DFT results

1. Mg3PdAl3Ge2 [P-62m]: PET-MAD-S 1.6 (machine-learned potential) bulk modulus B 70 GPa
2. Mn4CaSrP4 [No. 65]: r2SCAN meta-GGA (remark: doubtful: it relaxed to a cell whose proportions differ from the given one's by over 8%) bulk modulus B 86 GPa
3. InGa2Al3Sb6 [Pmm2]: DFT (PBEsol) bulk modulus B 51 GPa
4. MnFr2Cl6 [No. 225]: DFT (PBEsol) bulk modulus B 11 GPa
5. RbKCl2 [Fm-3m]: DFT-LDA bulk modulus B 28 GPa; vs observed: K0.5Rb0.5Cl (alloy, rock salt, Fm-3m): bulk modulus = 16.9 GPa (300 K, adiabatic, from single-crystal constants, resonance)
6. RhIrW2 [No. 65]: DFT (PBEsol) bulk modulus B 344 GPa
7. NiRuMo2 [No. 123]: DFT (PBEsol) bulk modulus B 286 GPa
8. W2Nb2Ge3Si5 [P4mm]: SevenNet-l3i5 (machine-learned potential) bulk modulus B 199 GPa